{"compound": "SiO2(101) (α-cristobalite, single SiOH: 4.9 nm⁻²)", "system": "C atom (in C3H9ClSbSiTe; bonded to 3 H and Si; one of 3 alike) of the adsorbed product of the step O-SbCl2* + Te(SiMe3)2 → O-SbCl(Te(SiMe3))* + SiMe3Cl (earlier: SbCl3 binds at O-H and loses Cl as HCl), coverage 0.61 per nm²", "method": "PBEsol ΔSCF on r2SCAN+rVV10 geometries", "remark": "its lab check passed, but had no case like this; the product may have lower forms; less sure, as electrons probably drifted into a level that the hole pulls down", "BE(C 1s) relative to E_vac of the surface prior to adsorption (single-line experimental calibration) [eV]": 289.50}
{"compound": "non-crystalline Zn2SiO4", "system": "reaction Zn-O + HCl → Zn-Cl + H-O of one molecule with one Zn-O bond, at one 2.04 Å bond picked for a low transition state, with the attacked Zn bonded to 5 O, and the leaving O to 1 Si and 2 Zn at angles of 104° and 125° to the bond, before the molecule comes", "method": "r2SCAN+rVV10", "remark": "a learned potential made the glass", "Bader charge on Zn at the site of attack [e]": 1.39, "Bader charge q(O) of the leaving atom [e]": -1.47}
{"compound": "Mg_i in amorphous Si4O5N2", "system": "charge 0, mean over cells", "method": "r2SCAN+rVV10 on r2SCAN geometries", "remark": "not checked against measurements; a learned potential made the glass; a lower path may be missing", "ΔE‡ for 10 Å migration from the lowest-energy site [eV]": 2.54}
{"compound": "interstitial H near the interface of HfO2/SiO2 on Si(110)", "system": "0.6 Å into the Si from interface 1, the upper (110) face of Si against SiO2, bonded to 1 Si at charge +1, bonded to 1 Si at charge -1", "method": "HISS", "remark": "one site in one model; shallow levels aren't counted; its depth differs with its charge", "q(E_F = E_VBM), Si [e]": 1, "q(E_F = E_C), Si [e]": -1}